cubic Ba$_{2}$HfTiO$_{6}$ (space group Fm$\bar{3}$m), partner: Ag(001) by r²SCAN => work of adhesion at the interface with Ag(001) calculated with the r2SCAN functional 0.72 J/m², wetting ratio W$_{ad}$/2γ with Ag(001) (r²SCAN) 0.36